First-principles data

1. Rh3NiAl6(11-20) surface [#156], thickness t = 6.2 Å: r²SCAN density of states within about 0.2 eV of the Fermi energy 0.520 states/eV per atom
2. Mg4ZrZn5(110) surface [#123], thickness t = 9.1 Å: TASK calculated band gap E_g 0.00 eV
3. LiBC(11-20) surface [#194], thickness t = 8.2 Å: revTPSS ionization potential 4.48 eV
4. Ga3Al5N7As [#8], neutral N vacancy (site 6 of 7), 32-atom simulation cell, with respect to the elemental phases: DFT-LDA (remark: doubtful: it includes the strain energy of another functional's geometry) E_form 4.71 eV
5. V4NiGa [Cmmm], (100) surface, 7.8 Å film: WC (remark: doubtful: it includes the strain energy of another functional's geometry) surface energy per unit area 2.62 J/m^2
6. Hf6CuTe2, thin (10-10)-oriented layer, film thickness ~13 Å, plane indexed on the ordered lattice: HSE density of states within about 0.2 eV of the Fermi energy 0.738 states/eV per atom
7. Pd2P(110) surface [#36], thickness t = 7.9 Å: HSE (remark: doubtful: it includes the strain energy of another functional's geometry) surface energy per unit area 1.10 J/m^2
8. CaCuP2, thin (100)-oriented layer, slab thickness of about 10 Å, indexed in the ordered cell, Ca atoms nearest the surface replaced with La: HSEsol workfunction 4.12 eV
9. Fe3RhCo2(110) surface [#123], thickness t = 8.1 Å: r²SCAN (remark: doubtful: it includes the strain energy of another functional's geometry) surface energy per unit area 2.39 J/m^2
10. ordered MoS0.5Se1.5 [#26]: HISS calculated band gap E_g 1.52 eV
11. PdAl4Si [#166], Ge incorporated on the Al sublattice (4-fold site), 1 out of 16: GGA-PBEsol (remark: doubtful) substitution energy 0.23 eV
12. Pd5Au4Bi [P4/mmm], (110) surface, 7.1 Å film: r2SCAN+SOC (remark: doubtful: the cells may differ in a second way, such as a distortion that only some of them made, so their differences needn't come from the stated change) workfunction 4.99 eV
13. ordered HgS0.25Se0.5Te0.25 [#1]: HISS calculated E_gap (HOMO-LUMO) 0.191 eV
14. ordered Cs0.5Li0.5CuBr2 [#23]: HSE calculated band gap E_g 3.76 eV
15. SrMgPt2Si2(11-20) surface [#164], thickness t = 8.5 Å: TM (remark: doubtful) density of states within about 0.2 eV of the Fermi energy 0.255 states/eV per atom
16. ScFe4P2(001) surface [#136], thickness t = 8.8 Å: GGA-PBEsol surface energy per unit area 2.69 J/m^2